With PBEsol, we obtain for HgCdSTe (R3m, No. 160) a cell length a of 4.366 Å and a unit-cell edge length c of 21.46 Å.
Calculations on the (110) surface of Co2PtPd (Pmmm) (6.5 Å film) with PBE yield an average nearest-neighbor distance of 2.585 Å, a vertical distance between the film's topmost and bottommost nuclei of 4.420 Å and a closest atom–atom distance of 2.571 Å.
Calculations on a neutral vacancy on the aluminum sublattice (V_Al) (8-fold site) in Al2Ti3Y3C2 (P4mm, No. 99) (30-atom cell, from the pure elements) with vdW-DF (remark: doubtful: it includes the strain energy of another functional's geometry) yield an energy of formation of 3.1 eV.
Calculations on Mn2AlAs (P21) with PBE yield a highest spin magnetic moment among all atomic sites of 2.146 μ_B.
With r2SCAN, we obtain for chromium on the vanadium site (Cr_V) in rutile VO2 (25% Cr) a density of states within about 0.4 eV of the Fermi energy of 0.333 states/eV per atom, a DOS spin polarization near EF of 98.28 %, a M_tot per cell of 5 μ_B and a highest spin magnetic moment among all atomic sites of 2.700 μ_B.
Calculations on the (11-20) surface of SnSi2Ge3 (P3m1) (8.1 Å film, hydrogen-capped) with WC (remark: doubtful: it includes the strain energy of another functional's geometry) yield a surface energy γ relative to the bulk crystal and gas-phase H2 of 0.126 J m-2.
With PBEsol, we obtain for a neutral phosphorus-on-gallium antisite defect (P_Ga) (site 2 of 3) in ordered Ga0.6Al0.4P (Cm, No. 8) (30-atom cell) (remark: doubtful) a M_tot per cell of 0.112 μ_B and a highest spin magnetic moment among all atomic sites of 0.013 μ_B.
Calculations on Bi4Se3S2Te (Cm, No. 8) with PBE+D3 yield an atomic volume of 29 Å3/atom.
With LDA, we obtain for ordered SnS0.5Se0.5 (Amm2, No. 38) an atomic volume of 24 Å3/atom.
With PBE, we obtain for CoCuAl (F-43m) (remark: doubtful: it includes the strain energy of another functional's geometry) a formation energy from the elements of 0.3 eV per atom.
Calculations on the (11-20) face of Al2GaAsSb2 (P3m1, No. 156) (4.3 Å film) with PBEsol yield an ionization potential of 5.1 eV.
With MACE-MPA-0 (machine-learned potential), we obtain for a neutral vacancy on the phosphorus sublattice (V_P) in CuSrP (P63/mmc, No. 194) (24-atom cell, from the pure elements) an energy of formation of 3.5 eV.
With LDA, we obtain for NbYLa2O7 (Ama2, No. 40) a formation energy from the elements of -3.7 eV per atom.
Calculations on a neutral vacancy on the sulfur sublattice (V_S) (site 3 of 5) in a sheet of MoW2S5Se (27-atom cell, from the pure elements) with PET-MAD-S 1.6 (machine-learned potential) yield an energy of formation of 2.8 eV.
Calculations on the (100) face of ordered Si0.5Ge0.5O2 (P21, No. 4) (13.2 Å film) with PBE yield an ionization potential of 6.7 eV.
With optB86b-vdW, we obtain for portlandite (CaH2O2) a calculated lowest direct band-gap energy E_dir of 4.267 eV.
With SevenNet-l3i5 (machine-learned potential), we obtain for arsenic on the germanium site (As_Ge) in WGeSi (C2/m, No. 12) (1 in 12) a substitutional energy of 0.6 eV.
With PBE+D3(BJ), we obtain for a two-dimensional (2D) nanosheet of Sn3SSe5 (Cm, No. 8) (2 layers) (remark: doubtful) an effective mass of electrons of 0.32 m0.
With PBEsol, we obtain for the (11-20) face of Ge6SiC (P3m1, No. 156) (5.7 Å film) a density of states within about 0.2 eV of the Fermi energy of 0.381 states/eV per atom.
Calculations on a neutral Se vacancy in LuTlSe2 (R-3m) (28-atom cell, from the pure elements) with PBEsol yield an energy of formation of 3.6 eV.
Calculations on a two-dimensional (2D) nanosheet of beta-PbO (1 layer) with PBE+D3(BJ) yield an average nearest-neighbor distance of 2.248 Å, a thickness between the outermost atoms of 2.725 Å, a cell length a of 4.785 Å and a lattice constant b of 5.617 Å.
Calculations on CrLiPBr (P3m1, No. 156) with SevenNet-l3i5 (machine-learned potential) yield a formation energy from the elements of -0.6 eV per atom.
Calculations on a two-dimensional (2D) nanosheet of PdPtS4 (P2/m, No. 10) (2 layers) with PBE+D3(BJ) yield a cleavage energy of 0.7 J m-2.
With PBE, we obtain for GaW4S8 (F-43m, No. 216) an elastic constant C11 of 156.0 GPa, an elastic constant C12 of 70.07 GPa and an elastic constant C44 of -0.11 GPa.